First-principles data

1. O vacancy near the interface of amorphous HfO2 on monolayer WS2, z = 3.0 Å into a-HfO2 (z = 0 at interface 2), bonding neighbors: 4 Hf: r²SCAN+rVV10 (remark: one site in one model; one charge is only metastable; a nearby site is lower; a lower state of another sort isn't counted; a lower structure may be missing; the same calculation in HSE06 missed its lab check) (+2/+1) charge transition level above the VBM of monolayer WS2 1.86 eV